DFT results

When the (110) surface of Co3Zn [P4/mmm] (7.1 Å film) is calculated with SOGGA, the mean density of states in a window of roughly ±0.2 eV centred on EF is 1.210 states/eV per atom, the spin polarization near the Fermi level is -67.82 % and the largest single-site spin moment (m_max) is 1.773 μB.
We ran r²SCAN on a neutral C vacancy (V_C) (next to 4 Hf and 2 Zr) in Hf3ZrC4 [Pm-3m, cubic] (supercell of 32 atoms) and found that its average outward movement of the atoms coordinating the defect site is 0.080 Å and its max. displacement of host atoms is 0.088 Å.
We ran GGA-PBEsol on neutral Sr on the In site (Sr_In) in SrInBi2 [P4/mmm, tetragonal] (supercell of 32 atoms) and found that its mean density of states in a window of roughly ±0.4 eV centred on EF is 0.452 states/eV per atom.
When a (010) slab of LiO3 (lithium ozonide) [Imm2, orthorhombic] (d_slab = 12.4 Å) is calculated with optB88-vdW (remark: doubtful: it includes the strain energy of another functional's geometry), the surface energy is 0.74 J m⁻².
We ran r²SCAN+D3(BJ) on Cl at the S position (Cl_S) (site 6 of 7) in W2V2S7Se [P3m1, trigonal] (sublattice concentration 1/21) and found that its mean density of states in a window of roughly ±0.4 eV centred on EF is 0.194 states/eV per atom, its spin polarization near the Fermi level is -59.04 %, its total magnetization of the cell is 4.969 μB and its largest single-site spin moment (m_max) is 1.050 μB.
When S at the O position (S_O) (next to 1 Ge, 1 Hf and 1 Sn) in HfSnGe2O8 [C2/m, monoclinic] (sublattice concentration 1/24) is calculated with GGA-PBEsol, the ΔE_sub is 4.67 eV.
When V3Ru [Fm-3m, cubic] is calculated with r²SCAN+SOC, the mean density of states in a window of roughly ±0.2 eV centred on EF is 0.551 states/eV per atom and the Fermi-surface average of vF is 4.862 10⁵ m/s.
We ran r²SCAN+rVV10 on a neutral Pt vacancy (V_Pt) in Fe3PtNi4 [I4/mmm, tetragonal] (32-atom supercell, elemental reference states) (remark: doubtful: it includes the strain energy of another functional's geometry) and found that its formation energy is 2.97 eV.
We ran GGA-PBEsol on Ca3Pd2Sn3 [C2/m, monoclinic] and found that its B0 is 51 GPa.
When a (101) slab of Hg2SiS4 [I-42m, tetragonal] (d_slab = 15.1 Å) is calculated with GGA-PBEsol, the IP is 6.21 eV.
We ran r²SCAN on CoAg2Cu [P3m1] and found that its mean density of states in a window of roughly ±0.4 eV centred on EF is 0.480 states/eV per atom, its spin polarization near the Fermi level is -45.04 % and its largest single-site spin moment (m_max) is 2.056 μB.
When Lu at the Sc position (Lu_Sc) in AlB2-type scandium diboride (sublattice concentration 1/18) is calculated with HSE, the mean density of states in a window of roughly ±0.4 eV centred on EF is 0.224 states/eV per atom.
We ran r²SCAN on neutral Se on the Te site (Se_Te) (3-fold site) in a sheet of Te2Se (supercell of 48 atoms) (remark: doubtful) and found that its IP is 5.90 eV.
We ran r²SCAN+D3(BJ) on neutral interstitial Cd (Cd_i) in CdSb2 [I4122, tetragonal] (24-atom supercell, Cd-rich conditions) and found that its formation energy is 0.91 eV.
We ran r²SCAN on vanadium at the Sn position in NiAs-type PtSn [P63/mmc, hexagonal] (sublattice concentration 1/16) (remark: doubtful: the run may have ended in a false, metastable or unconverged electronic or spin state) and found that its lattice constant a is 4.125 Å, its length of lattice vector c is 5.470 Å, its mean dopant–neighbour distance over the 6 closest atoms is 2.719 Å and its atomic volume change ΔΩ/Ω0 is -0.625 %.
We ran SG4 on neutral interstitial Zr (Zr_i) in HfZr2Cu [P4/mmm, tetragonal] (32-atom supercell, elemental reference states) (remark: doubtful: it includes the strain energy of another functional's geometry) and found that its formation energy is 3.07 eV.